Formula  Symmetry  System  Functional  net magnetic moment μ [μB/atom]  lab value
MnB2  P6/mmm  at 5 GPa  DFT (PBEsol)  0.00  MnB2 (AlB2 type, P6/mmm) at ambient pressure: saturation moment per atom = 0.0833 μB (bulk magnetic measurements)
CoNi2WO6  R3  at 4 GPa  DFT (PBE)  0.30  -